Computed values

cubic HfO2 [Fm-3m]
functional: LAK
remark: doubtful: it includes the strain energy of another functional's geometry
relative energy vs. the P21/c polymorph: 98.85 meV per atom

ReO3-type WO3
functional: AM05
remark: doubtful: it includes the strain energy of another functional's geometry
relative energy vs. the P21/c polymorph: 21.25 meV per atom